First-principles data

r²SCAN predicts that Sr2HfS4 (Pbam) has an E_form of -2.19 eV per atom.

r²SCAN gives Ca2Si3O8 (C2/m) an E_form of -3.06 eV per atom.

r²SCAN gives Zr2Se (Pnnm) an E_form of -1.06 eV per atom.

r²SCAN predicts that Tc8Co (I4/mmm) has an E_form of 0.09 eV per atom.

r²SCANh predicts that CuZn2AlSe4 (I-42m) has an E_form of -0.86 eV per atom.

r²SCAN+rVV10 predicts that Ca3N (P63/mcm) has an E_form of -0.67 eV per atom.

r²SCAN gives Sr2TaN3 (C2/c) an E_form of -1.36 eV per atom.

r²SCAN gives NdCo4B (P6/mmm) an E_form of -0.13 eV per atom.

r²SCAN predicts that La3V2N6 (I4/mmm) has an E_form of -1.53 eV per atom.

r²SCAN gives NiZnGa (P42/mmc) an E_form of -0.29 eV per atom.

PBEsol predicts that Hf4TiN4 (I4/m) has an E_form of -1.71 eV per atom.

r²SCAN predicts that Na5Ca2 (I4/mmm) has an E_form of 0.02 eV per atom.